{"compound": "3C-SiC", "system": "Cr atom occupying a Si lattice site, 3C polytype, charge 0, spin 1, about Td symmetry, nucleus: C with 4 Si at 1.89 Å, 3.62 Å from the atom with the most spin, mean of 12 alike", "method": "r²SCAN on HSE06 geometries", "remark": "in a test radical the isotropic part was over 25% off the all-electron value", "carbon-13 contact hyperfine coupling [MHz]": 0.13, "anisotropic ¹³C HFC A_aniso (A∥ = A_iso + 2A_aniso) [MHz]": 0.46}
{"compound": "diamond (C)", "system": "defect pair of substitutional S and substitutional S, charge -1, spin 1/2, about Cs symmetry, nucleus: C with 4 C at 1.54 to 1.56 Å, 3.97 Å from the atom with the most spin", "method": "PBEsol on HSE06 geometries", "carbon-13 contact hyperfine coupling [MHz]": 20.8, "anisotropic ¹³C HFC A_aniso (A∥ = A_iso + 2A_aniso) [MHz]": 1.66, "integrated spin magnetization in the atom's Voronoi volume [electrons]": 0.014}